First-principles data

| compound | space group | theory | θ_D from the mean sound velocity [K] |
|---|---|---|---|
| SbNiS3 | C2/m | rVV10 | 212.9 |
| In3Ga3As5Sb | Pm | SevenNet-0 (machine-learned potential) | 209.6 |